Computed values

Cu1 I1 Li2 S3 Te1 (Cm, #8), +2% biaxial strain in (010), no Poisson relaxation; PBE+D3; electron effective mass: 0.40 m_e
Mg1 Se4 Zn3 (Cm, #8); DFT (PBE); electron effective mass: 0.11 m_e
half-Heusler TaFeSb, -3% axial strain in the [110] direction; DFT-LDA (remark: doubtful); electron effective mass: 0.33 m_e
Ge1 O7 Sc2 Si1 (C2/m, #12), C2/m-type order, 100% pairs of dissimilar atoms; DFT (PBEsol); electron effective mass: 2.01 m_e